molybdenum rhenium sulfide (MoReS4), 2D sheet
functional: r2SCAN meta-GGA
DOS within ~0.2 eV of EF: 0.559 states/eV per atom

tetragonal Mn-Au compound MnAu3 (#139)
functional: DFT (PBEsol)
remark: not the ground state
DOS within ~0.2 eV of EF: 0.479 states/eV per atom
spin polarization P close to the Fermi level: -37.93 %
polycrystalline shear modulus in the Voigt-Reuss-Hill approximation: 34.83 GPa
polycrystalline Young's modulus (Hill): 97.33 GPa
second-order elastic constant C11: 189.6 GPa
second-order elastic constant C12: 136.3 GPa

rhombohedral Ge2SiC (#166)
functional: HSE06 hybrid DFT
DOS within ~0.2 eV of EF: 0.111 states/eV per atom

Ti6IrBi (Pm-3), at 1.5 GPa
functional: r²SCAN+SOC
DOS within ~0.2 eV of EF: 0.992 states/eV per atom